We ran RPBE//r²SCAN+rVV10 on the reaction Si3H8(g) → Si2H5* + SiH3* (dissociative adsorption) at two top atoms that surface each other across a trough (bare Si and bare Si) on otherwise hydrogen-terminated Si(110) surface (1.25 nm² cell) (remark: r2SCAN+rVV10 missed its lab check on barriers) and found that its energy barrier measured from the adsorbed state is 0.45 eV, its E_TS relative to separated reactants is 0.83 eV, its reverse barrier is 2.31 eV and its overall energy barrier (largest rise from any state to a later one) is 0.83 eV. We ran HSE06-D3(BJ)//r²SCAN+rVV10 with a ωB97M-V cluster correction on the etch step (*N)2(*NH)Si(SH) + H2O(g) → (*N)2(*NH)Si(OH) + H2S(g) (H2O replacing SH) on β-Si₃N₄(0001) with NH₂ and NH coverages of 6.0 and 6.0 nm⁻² (1.50 nm² cell) (remark: r2SCAN+rVV10 missed its lab check on barriers; a higher saddle may lie on the way) and found that its activation energy E_a with respect to the adsorbed reactant state is 1.87 eV, its TS energy relative to isolated reactants is 1.49 eV and its reverse barrier from the adsorbed products is 2.47 eV. When the reaction CF3C2H4SH → C3H4F3S* + H* (by S-H scission, opening one of the surface's Si-O bonds) on SiOCH, modeled as methylated amorphous SiO₂ with 2.8 Si-CH₃ and 1.4 OH per nm² (1.45 nm² cell) is calculated with rev-vdW-DF2//r²SCAN+rVV10 (remark: r2SCAN+rVV10 missed its lab check on barriers; one patch of a glass that a learned potential made; the slab may have a lower form), the reaction barrier from the adsorbed state is 1.42 eV and the E_TS relative to the separated reactants is 0.77 eV. When the etch step (*Ge)2(*GeF)GeF + HF(g) → (*Ge)(*GeF)GeF2 + *GeH (HF breaking the Ge-Ge back bond) on (2×1)-reconstructed Ge(100) surface with each dimer atom capped by a single F (1.28 nm² cell) is calculated with r²SCAN+rVV10 (remark: this method missed its lab check on barriers), the activation energy E_a with respect to the adsorbed reactant state is 1.68 eV, the TS energy relative to isolated reactants is 1.09 eV and the reverse barrier is 0.98 eV. When the reaction AsH3(g) → AsH2* + H* (dissociative adsorption) at the two atoms of one dimer (bare Si and bare Si) on clean Si(001)-(2×1) with one Ge atom in the nearest equivalent top-layer site not bonded to the reaction site (2.36 nm² cell) is calculated with rev-vdW-DF2//r²SCAN+rVV10 (remark: r2SCAN+rVV10 missed its lab check on barriers), the energy barrier measured from the adsorbed state is 0.55 eV, the E_TS relative to separated reactants is -0.27 eV and the reverse barrier is 1.99 eV. When the reaction O-H* + Hf(NMe2)4 → O-Hf(NMe2)3* + HNMe2 (Hf(NMe2)4 = tetrakis(dimethylamido)hafnium) on amorphous TiO₂ with 4.1×10¹⁴ OH/cm² (1.46 nm² cell) is calculated with rev-vdW-DF2//r²SCAN+rVV10 (remark: r2SCAN+rVV10 missed its lab check on barriers; one patch of a glass that a learned potential made), the reaction barrier from the adsorbed state is 0.24 eV and the E_TS relative to the separated reactants is -1.77 eV. When the reaction Hf(NMe2)4 → Hf(NMe2)3* + NMe2* (dissociative adsorption) on clean (1̄11) facet of monoclinic HfO₂ (1.31 nm² cell) is calculated with rev-vdW-DF2//r²SCAN+rVV10 (remark: r2SCAN+rVV10 missed its lab check on barriers; a higher saddle may lie on the way; other bonds change too; the saddle covers only a later part of the step), the energy barrier measured from the adsorbed state is 1.05 eV, the E_TS relative to separated reactants is -2.11 eV and the reverse barrier is 0.34 eV.